Crystal & Symmetry & Functional & Result \\
\hline
LaCoRhAs$_2$ & P4/nmm & DFT (r2SCAN) & nearest neighbours (Co–As) 2.36 Å; nearest neighbours (Rh–As) 2.55 Å; nearest neighbours (La–As) 3.14 Å \\
Na$_2$NpBr$_6$ & P4$_2$/mnm & r²SCAN+U & nearest neighbours (Np–Br) 2.78 Å; nearest neighbours (Na–Br) 2.96 Å \\